Simulation summary

Crystal; Space group; System; Theory; Remark; Result; experiment
GaKSSe; C2/m, #12; -; evGW0@PBEsol; -; computed band gap 2.57 eV; -
Ag2Br4CsLi; I222, #23; -; GGA-PBEsol; -; volume 31.0 Å³ per atom; -
Hf3N2; R-3m, #166; at the lattice parameters of Ti3N2; r²SCAN; -; computed band gap 0.00 eV; -
HfTi2Pt4Sb4; I-42m; -; WC; -; computed band gap 0.80 eV; -
β-YDS; C2/m, #12; -; AM05; -; computed smallest direct gap 4.952 eV; -
CdO4Zn3; R3m, #160; biaxially strained by -0.8% in the (11-20) plane; GGA-PBEsol; -; "energy relative to the unstrained cell 0.945 meV/atom; mean in-plane stress, positive in tension -1.472 GPa"; -
Zr4C2AsSe; P-6m2; -; GGA-PBEsol; -; volume 16.0 Å³ per atom; -
Cd3Zn3S4Se2; P3m1; -; MACE-MPA-0 (machine-learned potential); -; bulk modulus 54 GPa; -
Hf3Zr; P-6m2, #187; -; GGA-PBEsol; -; "elastic constant C13 71.77 GPa; elastic constant C33 199.3 GPa; elastic constant C44 44.24 GPa; Drude plasma energy (mean over directions) 3.838 eV; Drude plasma energy (in the basal plane) 3.948 eV; Drude plasma energy (along c) 3.607 eV"; -
AlIn3Se6; R3, #146; biaxially strained by -0.75% in the (0001) plane; SevenNet-0 (machine-learned potential); without LO-TO splitting; top optical phonon 249 cm⁻¹; -
HfZr5Rh4Cu2; I4mm; -; r2SCAN+rVV10; -; energy of formation -0.59 eV per atom; -
CaF6Ge; Fm-3m, #225; -; SevenNet-l3i5+D3(BJ) (machine-learned potential); -; volume 17.0 Å³ per atom; -
CNNb2Ta2; Imm2, #44; -; r2SCAN+SOC; -; computed band gap 0.00 eV; -
arsenic sulfoiodide; P3m1, #156; at the lattice parameters of SbSI; GW (G0W0@r2SCAN); -; computed band gap 1.96 eV; -
L12 titanium trialuminide; Pm-3m, #221; uniaxial strain ∥ [110]: +1%; HSE12s; -; computed band gap 0.00 eV; unstrained TiAl3 (phase not stated): band gap 0 eV (metallic, no gap)
Ta2V4C3; P3m1; on the lattice of Ta2Nb4C3; HSE; -; computed band gap 0.00 eV; -
ZnPd5As; P4/mmm; -; MACE-MPA-0 (machine-learned potential); -; lowest optical phonon at the zone centre (negative if imaginary) 80.92 cm⁻¹; -
HfMn2O6; P-31m, #162; -; r²SCAN; "not the ground state; doubtful"; mean electron mass 0.88 electron masses; -
CdMg3S3Te; R3m, #160; uniaxial strain ∥ [11-20]: -1%; PET-OMat-S (machine-learned potential); -; volume 26.2 Å³ per atom; -
YPt3B2; P6/mmm; -; r2SCAN-L; -; energy of formation -0.52 eV per atom; -
Se2TlY; R-3m, #166; -; GGA-PBEsol; -; volume 27.8 Å³ per atom; -
AlV5; Cmmm, #65; at 20 gigapascals; HSE; -; volume 12.3 Å³ per atom; -
CsC4N3; P-1; -; AM05; -; energy of formation 0.18 eV per atom; -
orthorhombic copper metagermanate; Pmma, #51; +1% (001) biaxial strain, out-of-plane dimension fixed; HSE03; not the ground state; largest spin moment on one atom 0.773 μB; -
GeO8TiZr2; I-4, #82; at the lattice parameters of Zr2GeSiO8; r²SCAN; -; "mean distance to the nearest neighbour 1.842 Å; mean distance from the Ti site to its 4 nearest neighbours 1.829 Å"; -
LuSbSr; I4/mmm, #139; -; PBEsol+SOC; -; computed band gap 0.00 eV; -
Cd2Hg2S5Zn; R3m, #160; biaxially strained by +1.5% in the (0001) plane; r²SCAN; without LO-TO splitting; top optical phonon 318 cm⁻¹; -
Al3PdZr2; R-3m, #166; uniaxial strain ∥ [1-100]: +1.5%; PET-OMat-S (machine-learned potential); without LO-TO splitting; top optical phonon 430 cm⁻¹; -
BaBiHMg; P4/nmm, #129; -; SevenNet-l3i5 (machine-learned potential); -; "shear modulus (Hill average) 12.82 GPa; Young's modulus (Hill average) 33.73 GPa; elastic constant C11 56.00 GPa; elastic constant C12 18.86 GPa; elastic constant C13 21.79 GPa; elastic constant C33 40.29 GPa"; -
CdGe2Sb4Zn; I-4, #82; -; SevenNet-l3i5 (machine-learned potential); -; "elastic constant C44 12.15 GPa; Poisson's ratio (Hill average) 0.364; longitudinal speed of sound in a polycrystal 3.068 km/s; transverse speed of sound in a polycrystal 1.417 km/s; elastic Debye temperature 150.8 K"; -
Ag2HfPt; I4/mmm, #139; -; optB86b-vdW; -; energy of formation -0.41 eV per atom; -
LiCa2AgBr6; R3; +3% uniaxial strain along [1-100]; HSE; -; mean transverse strain -1.051 %; -